2H-CuInO₂ (No. 194) | DFT-PBEsol | enthalpy of formation -1.19 eV/atom
yttrium scandium gallium nitride (YSc₆GaN₈) (No. 25) | DFT-PBEsol (remark: doubtful: it includes the strain energy of another functional's geometry) | enthalpy of formation -2.01 eV/atom
C7Si5 (C2) | PET-MAD-S 1.6 (machine-learned potential) | enthalpy of formation 0.28 eV/atom
BaGeSi (No. 160) | DFT-PBEsol | enthalpy of formation -0.33 eV/atom
GeCuTe₂ (No. 123) | PET-OMat-S (machine-learned potential) | enthalpy of formation 0.03 eV/atom
manganese iridium nickel nitride (Mn₆IrNiN₂) (No. 225) | DFT-PBE | enthalpy of formation -0.16 eV/atom
Si5C2Ge2Sn (R3m) | PET-MAD-S 1.6 (machine-learned potential) | enthalpy of formation 0.46 eV/atom
intermetallic Au₄CuAl₅ (No. 187) | DFT (LDA) | enthalpy of formation -0.22 eV/atom
barium strontium zirconium oxide (BaSrZr₂O₆) (No. 38) | DFT-PBEsol | enthalpy of formation -3.39 eV/atom
SnSi₅Ge₆ (No. 8) | DFT-r2SCAN | enthalpy of formation 0.05 eV/atom
intermetallic FeCoNi₂ (No. 166) | PET-OMat-S (machine-learned potential) | enthalpy of formation 0.00 eV/atom
intermetallic MgZn (No. 221) | DFT-PBE | enthalpy of formation -0.07 eV/atom [experiment: MgZn (phase not stated): formation enthalpy -4 kcal/mol (298 K)]